DFT results

Ca2HfRuO6 (space group Cc) | a test of r²SCAN's magnetic order (no splitting calculated) (remark: not an altermagnet) | mean altermagnetic splitting in HSE06 0.000 eV
Al<sub>11</sub>Ag<sub>3</sub>O<sub>18</sub> (space group C2/m, #12) | DFT (r2SCAN) | formation energy -2.83 eV per atom
OsKCs<sub>2</sub>O<sub>6</sub> (space group P-42<sub>1</sub>m, #113) | hybrid DFT (HSE06) | computed least direct gap 2.76 eV
Ga<sub>4</sub>ZnAs<sub>4</sub>S (space group R3m, #160) | hybrid DFT (HSE06) | computed least direct gap 1.35 eV | density 5.00 g/cm³ | energy above competing phases 21 meV/atom